Simulation summary

CH$_{2}$CH$_{2}$OH adsorbed on Rh(111) already carrying 6.0 Cl adatoms per square nanometre, 1.01 nm² cell by rev-vdW-DF2 (remark: this method missed its lab check on clean surfaces) -> ΔE$_{form}$ with CH$_{4}$, H$_{2}$O and H$_{2}$ gases as the energy reference 1.50 eV, adsorption energy relative to that on the clean surface (positive = destabilized) 0.11 eV
O-site vacancy in a low-density amorphous InGaZnO$_{4}$ model (4.75 g/cm³), mean over 6 sites with 1 In + 1 Ga + 1 Zn around the O site, Fermi level at the conduction band minimum, against ½O2 by hybrid DFT (HSE06) (remark: a learned potential made the glass; not checked against measurements) -> formation energy in charge state +2 4.08 eV
CHNH$_{2}$(ads) on Ir(111) by r2SCAN+rVV10//rev-vdW-DF2 (remark: the same calculation in rev-vdW-DF2 missed its lab check) -> ΔE$_{form}$ with CH$_{4}$, NH$_{3}$ and H$_{2}$ gases as the energy reference 0.19 eV
SiHOH(ads) on Mo(111) by RPBE//rev-vdW-DF2 (remark: the same calculation in rev-vdW-DF2 missed its lab check) -> ΔE$_{form}$ with H$_{2}$O, SiH$_{4}$ and H$_{2}$ gases as the energy reference -2.29 eV
Ir(CH3C(O)CHC(CH2)O)(acac)2 adsorbed on Si-terminated IrSi(011) (axes b < a < c), acac: acetylacetonate by r2SCAN+rVV10//rev-vdW-DF2 (remark: the same calculation in rev-vdW-DF2 missed its lab check) -> formation energy relative to Ir(s), CH$_{4}$(g), H$_{2}$O(g) and H$_{2}$(g) 15.50 eV
cyclo[C(CH(CH3)2)CH(O)CHC(CH2)CHCH] adsorbed on Ru(0001) by rev-vdW-DF2 (remark: this method missed its lab check) -> ΔE$_{form}$ with CH$_{4}$, H$_{2}$O and H$_{2}$ gases as the energy reference 6.65 eV
F on O's site in amorphous In-Ga-Zn oxide (In:Ga:Zn = 5:1:3), at an O site originally bonded to Zn at 1.91 Å, Zn at 1.98 Å, In at 2.29 Å, In at 2.50 Å, Fermi level at the conduction band minimum, against ½F2 and ½O2 by DFT (r2SCAN) (remark: a learned potential made the glass; not checked against measurements; one site in one model; includes a lasting rearrangement of the glass) -> formation energy in charge state +1 -2.05 eV
one H atom captured in an O vacancy in a-InGaZnO_x (In:Ga:Zn = 3:1:2), mean over sites, Fermi level at the conduction band minimum, against ½O2 and ½H2 by DFT (r2SCAN) (remark: a learned potential made the glass; not checked against measurements; some of its traps are shallow in r2SCAN, and may ionise in a larger cell) -> formation energy in charge state -1 5.08 eV
extra H atom at an interstitial site near the amorphous HfO$_{2}$/amorphous In$_{3}$GaZn$_{2}$O$_{8}$ interface, 2.9 Å into the amorphous HfO2 from interface 2, bonded to 1 O at charge +1, bonded to 2 Hf + 1 Zn at charge -1, Fermi level at the VBM of amorphous In3GaZn2O8, against H2 molecules by hybrid DFT (HSE06) (remark: one site in one model; not checked against measurements) -> defect formation energy in charge state +1 -2.83 eV
Ti(C2H4)Br3 adsorbed on Al-terminated γ-TiAl(110) by RPBE//rev-vdW-DF2 (remark: the same calculation in rev-vdW-DF2 missed its lab check) -> formation energy relative to Ti(s), HBr(g), CH$_{4}$(g) and H$_{2}$(g) -2.26 eV
interstitial O in amorphous In2O3, at a site where it rests at charge 0 as a peroxide ion, with O bonded to In at 2.12 Å, In at 2.20 Å, and O bonded to In at 2.17 Å, In at 2.21 Å, Fermi level at the conduction band minimum, against ½O2 by hybrid DFT (HSE06) (remark: a learned potential made the glass; not checked against measurements, and a related check on crystals missed; one site in one model) -> formation energy in charge state 0 0.98 eV, formation energy in charge state -2 0.52 eV
interstitial O in amorphous Ga2O3, at a site where it rests at charge 0 as a peroxide ion, with O bonded to Ga at 1.93 Å, Ga at 2.05 Å, and O bonded to Ga at 1.85 Å, Ga at 2.02 Å, Fermi level at the conduction band minimum, against ½O2 by DFT (r2SCAN) (remark: a learned potential made the glass; not checked against measurements, and a related check on crystals missed; a single hole may be bound too weakly; one site in one model) -> formation energy in charge state -1 -0.26 eV